compound  space group  case  functional  remark  result
AgPt3La2Si4  P-4m2, No. 115  neutral silicon-on-platinum antisite defect (5-fold site), calculated in a cell of 40 atoms  DFT-r2SCAN  -  avg. 1NN radial relaxation around the defect (+ outward, − inward) 0.050 Å; largest displacement of a host atom 0.114 Å
Li8N2Te  I41md, No. 109  bismuth on the tellurium site, substitution level 1/4  vdW-DF-cx  doubtful: it includes the strain energy of another functional's geometry  substitution energy 2.17 eV
Bi2Hf2CdMg  Cmcm, No. 63  -  WC  doubtful: it includes the strain energy of another functional's geometry  energy of mixing ΔE_mix (reference states: MgHfBi and CdHfBi, both in space group I4/mmm) 2.809 meV/atom
Cd8S7Se  R3m  -  HSE12  -  computed widest gap in the density of states around E_F 1.982 eV; computed energy gap between occupied and unoccupied states 1.982 eV
Al2InSc2N5  Imm2, No. 44  neutral indium-on-aluminum antisite defect (site 1 of 2), 50-atom host supercell, chemical potentials taken from the elemental phases  TM  doubtful: it includes the strain energy of another functional's geometry  defect formation enthalpy ΔH_f 3.10 eV
Bi2ZnF8  C2/m, No. 12  (010) surface plane, 11.0 Å thin film  WC  doubtful: it includes the strain energy of another functional's geometry  E_surf 0.45 J m⁻²
Pt2HfS3Se3  P3m1, No. 156  neutral sulfur-on-platinum antisite defect (next to 6 S), 36-atom host supercell, chemical potentials taken from the elemental phases  rVV10  -  defect formation enthalpy ΔH_f 2.37 eV
AlGa6As7  C2, No. 5  neutral gallium-on-arsenic antisite defect (site 1 of 4), 56-atom host supercell, chemical potentials taken from the elemental phases  DFT (LDA)  doubtful: it includes the strain energy of another functional's geometry  defect formation enthalpy ΔH_f 2.15 eV